compound & symmetry & method & G-modulus [GPa] & modulus of elasticity in tension [GPa] \\
\hline
In₅PaPd & P4/mmm & DFT-r2SCAN & 40 & 103 \\
B₈CdO₁₄Sr & Pmn2₁ & DFT-r2SCAN & 120 & 283 \\
KSr4GdYAl(BO3)6 & P1 & DFT-r2SCAN & 46 & 116 \\
Zr5BSb3 & P63/mcm & DFT-r2SCAN & 81 & 199 \\
O₄₀PbSn₄TcTi₁₄ & P1̄ & DFT-r2SCAN & 97 & 250 \\
TiMo2Au & P4/nmm & DFT-r2SCAN & 93 & 243 \\
La2ScGaO6 & P21/c & DFT-r2SCAN & 85 & 219 \\
B₃₆N₃₆Ni & C2/m & r2SCAN+rVV10 & 93 & 228 \\
Rb2Rh2Cu4P5 & I4/mmm & DFT-r2SCAN & 33 & 83 \\
CLaO₄Rb & P6̄m2 & DFT-PBEsol & 33 & 85 \\
Nb11Pd9Te4 & C2/m & DFT-r2SCAN & 27 & 67 \\
KO₁₂Pb₅Sc & C2/m & DFT-r2SCAN & 26 & 69 \\